Computed values

| compound | space group | system | method | remark | result |
|---|---|---|---|---|---|
| diamond cubic silicon | Fd-3m | Zn_Si–H_i center, charge -1, Cs symmetry, local vibrational mode: the highest of 2, mainly a stretch of Si-H | RPBE at r2SCAN's lattice | rough, as the stretch pulls hard on its neighbours | harmonic vibrational frequency (64-site supercell, single k-point) 1997 cm^-1 |
| (101)-oriented alpha-cristobalite SiO2 with 4.9 Q3 Si-OH surface sites per nm² | - | band of the umbrella of SiH3 bonded to O (mixed with the O-Si stretch of SiH3 bonded to O; the lower in wavenumber of 2 such; one mode per cell) at the reacting site after the step Hf-O-H* + SiH3(NiPr2) → Hf-O-SiH3* + HNiPr2 (earlier: HfCl4 binds at O-H and loses Cl as HCl, then H2O replaces the grafted group's Cl with OH, releasing HCl (three times)), 1.6 nm² cell | rev-vdW-DF2 | such values missed their lab check in r2SCAN+rVV10; the product may have lower forms | ω_harm 941 cm^-1 |